Simulation summary

formula & symmetry & system & functional & remark & result \\
\hline
monoclinic HfO$_{2}$ & - & sulfur–magnesium complex (SO–MgHf), most stable geometry for each charge state & DFT-r2SCAN & not checked against measurements & relaxation volume ΔV$_{rel}$ of the +2 charge state, Fermi energy at the valence band edge 6.9 Å³; trace of the relaxation volume tensor for q = +2, E$_{F}$ at the CBM 8.6 Å³; dE_f/dε_∥ ((001) biaxial strain, tension positive, charge state +2, E$_{F}$ = E$_{VBM}$) -148 meV/%; formation energy strain slope, uniaxial tension ∥ [100], q = +2, E$_{F}$ − E$_{VBM}$ = 0 -14 meV/% \\
4H-SiC & - & scandium–fluorine complex (ScSi–FC), most stable geometry for each charge state & DD-r²SCAN & not checked against measurements & V$_{rel}$ (q = 0) 12.6 Å³; dE_f/dε for biaxial strain in the (001) plane, tension positive, q = 0 -110 meV/%; strain sensitivity of the defect formation energy under [100] uniaxial tensile stress, signed minimum over orientations (q = 0) -79 meV/%; strain sensitivity of the defect formation energy under [100] uniaxial tensile stress, signed maximum over orientations (q = 0) 27 meV/% \\
rhombohedral LaAlO$_{3}$ & R-3c, #167 & hafnium–calcium complex (HfAl–CaLa), most stable geometry for each charge state & DD-r²SCAN & rough, as the host's stress is far from linear; depends on the cell's size; not checked against measurements & V$_{rel}$ (q = 0) 12.9 Å³; dE_f/dε for biaxial strain in the (001) plane, tension positive, q = 0 -119 meV/%; strain sensitivity of the defect formation energy under [100] uniaxial tensile stress, signed minimum over orientations (q = 0) -59 meV/%; strain sensitivity of the defect formation energy under [100] uniaxial tensile stress, signed maximum over orientations (q = 0) 5 meV/% \\
anatase TiO2 & I41/amd & interstitial Ni, in the lowest form on its migration path & DFT-PBEsol & a rival form or path lies close; not checked against measurements & relaxation volume ΔV$_{rel}$ of the +2 charge state, Fermi energy at the valence band edge 6.7 Å³; trace of the relaxation volume tensor for q = +2, E$_{F}$ at the CBM 4.3 Å³ \\
hexagonal Co & P6$_{3}$/mmc, #194 & sulfur interstitial migration, FM, at the highest saddle point for 3D diffusion, S coordinated by 9 Co & RPBE & rough, from a coarse k-mesh & defect relaxation volume 18.5 Å³ \\
MgO & - & scandium–lithium complex (ScMg–LiMg), most stable geometry for each charge state & DFT-HSE06 & not checked against measurements & V$_{rel}$ (q = 0) 3.0 Å³; biaxial strain coefficient of the defect formation energy ((001) plane, tensile positive), lowest value over all orientations, charge state 0 -45 meV/%; largest (most positive or least negative) strain derivative of the formation energy among defect orientations, (001) biaxial tension, q = 0 -37 meV/%; strain sensitivity of the defect formation energy under [110] uniaxial tensile stress, signed minimum over orientations (q = 0) -22 meV/%; strain sensitivity of the defect formation energy under [110] uniaxial tensile stress, signed maximum over orientations (q = 0) -16 meV/% \\
β-Ga$_{2}$O$_{3}$ & - & titanium–lithium complex (TiGa–LiGa), most stable geometry for each charge state & DD-r²SCAN & not checked against measurements & relaxation volume ΔV$_{rel}$ of the -1 charge state, Fermi energy at the valence band edge 3.8 Å³; trace of the relaxation volume tensor for q = -1, E$_{F}$ at the CBM -3.4 Å³; dE_f/dε_∥ ((001) biaxial strain, tension positive, charge state -1, E$_{F}$ = E$_{VBM}$) -69 meV/%; formation energy strain slope, uniaxial tension ∥ [100], q = -1, E$_{F}$ − E$_{VBM}$ = 0 -17 meV/% \\
orthorhombic Si$_{2}$N$_{2}$O & Cmc2$_{1}$, #36 & vanadium replacing silicon, most stable geometry for each charge state & DD-r²SCAN & not checked against measurements & V$_{rel}$ (q = 0) 6.4 Å³ \\
InP & - & cadmium replacing indium (CdIn), most stable geometry for each charge state & DFT-HSE06 & - & relaxation volume ΔV$_{rel}$ of the -1 charge state, Fermi energy at the valence band edge -0.2 Å³; trace of the relaxation volume tensor for q = -1, E$_{F}$ at the CBM -14.4 Å³; dE_f/dε_∥ ((001) biaxial strain, tension positive, charge state -1, E$_{F}$ = E$_{VBM}$) 1 meV/%; formation energy strain slope, uniaxial tension ∥ [110], q = -1, E$_{F}$ − E$_{VBM}$ = 0 0 meV/% \\
zinc-blende GaAs & F-43m & interstitial N, in the lowest form on its migration path & DFT-HSE06 & the same calculation in r2SCAN missed its lab check & relaxation volume ΔV$_{rel}$ of the -1 charge state, Fermi energy at the valence band edge 10.5 Å³; trace of the relaxation volume tensor for q = -1, E$_{F}$ at the CBM -8.3 Å³ \\
rutile SnO$_{2}$ & - & scandium replacing tin (ScSn), most stable geometry for each charge state & DFT-HSE06 & not checked against measurements & relaxation volume ΔV$_{rel}$ of the +1 charge state, Fermi energy at the valence band edge 4.3 Å³; trace of the relaxation volume tensor for q = +1, E$_{F}$ at the CBM 13.1 Å³ \\
cubic BAs & - & beryllium–arsenic complex (BeB–AsB), most stable geometry for each charge state & DFT-HSE06 & not checked against measurements & relaxation volume ΔV$_{rel}$ of the +1 charge state, Fermi energy at the valence band edge 21.8 Å³; trace of the relaxation volume tensor for q = +1, E$_{F}$ at the CBM 20.7 Å³; biaxial strain coefficient of the defect formation energy ((001) plane, tensile positive), lowest value over all orientations, charge state +1, Fermi energy at the valence-band edge -307 meV/%; maximum dE_f/dε over defect orientations for biaxial tensile strain in the (001) plane, q = +1, E$_{F}$ at the VBM -292 meV/%; dE_f/dε for uniaxial stress ∥ [110] (ε > 0 in tension, q = +1, E$_{F}$ = E$_{VBM}$, min. over orientations) -153 meV/%; maximum strain derivative of the defect formation energy over orientations, uniaxial tension along [110], charge state +1, Fermi level at the VBM -135 meV/% \\